First-principles data

Task: estimate the r2SCAN meta-GGA result for the point defect Zn_Au in tetragonal Sc3CoAu2 (#123) (x_Zn = 5.56%).
Answer: density of states within about 0.4 eV of the Fermi energy 0.589 states/eV per atom, near-EF spin polarization 13.82 % and maximum local spin moment 1.426 μB

Task: estimate the r²SCAN+rVV10 result for alpha-Cr.
Answer: density of states within about 0.4 eV of the Fermi energy 0.700 states/eV per atom

Task: estimate the HSE06 hybrid DFT result for tetragonal Ta2Pd9Au (#123).
Answer: density of states within about 0.4 eV of the Fermi energy 0.174 states/eV per atom

Q: What does mBEEF give for Sc5HfZn6 (Cmmm)?
A: The density of states within about 0.4 eV of the Fermi energy is 0.769 states/eV per atom.

Task: estimate the HSE06 hybrid DFT result for the point defect S_Se in tetragonal YBiSe (#129) (x_S = 12.5%) (remark: doubtful: the k-mesh, or the interpolation on it, may be too coarse).
Answer: density of states within about 0.4 eV of the Fermi energy 0.070 states/eV per atom

Task: estimate the r²SCAN+SOC result for tetragonal TiNb2Al2 (#127).
Answer: density of states within about 0.4 eV of the Fermi energy 0.725 states/eV per atom

Task: estimate the HSE06 hybrid DFT result for the neutral point defect Rh_i in tetragonal BaRh2Zn2 (#139) (calculated in a cell of 25 atoms).
Answer: density of states within about 0.4 eV of the Fermi energy 0.297 states/eV per atom

Task: estimate the r2SCAN meta-GGA result for trigonal Eu3Cu2Zn2P4 (#164).
Answer: density of states within about 0.4 eV of the Fermi energy 1.441 states/eV per atom, near-EF spin polarization 97.48 % and maximum local spin moment 6.861 μB

Q: What does DFT (PBEsol) give for the point defect Sn_Ga (next to 8 Ga and 4 Mn) in tetragonal Mn2Ga3 (#83) (sublattice concentration 1/18)?
A: The density of states within about 0.4 eV of the Fermi energy is 0.564 states/eV per atom, the near-EF spin polarization is -18.04 % and the maximum local spin moment is 2.602 μB.

Q: What does r²SCAN+D3(BJ) give for the neutral point defect Zr_Sn (site 1 of 2) in monoclinic ZrTaSn2S8 (#10) (calculated in a cell of 24 atoms)?
A: The density of states within about 0.4 eV of the Fermi energy is 0.274 states/eV per atom.

Q: What does vdW-DF3-opt2 give for the point defect Ba_Sr in tetragonal SrScAs (#139) (sublattice concentration 1/10)?
A: The density of states within about 0.4 eV of the Fermi energy is 1.093 states/eV per atom.

Q: What does SG4 give for monoclinic PtNiAl3 (#11)?
A: The density of states within about 0.4 eV of the Fermi energy is 0.232 states/eV per atom.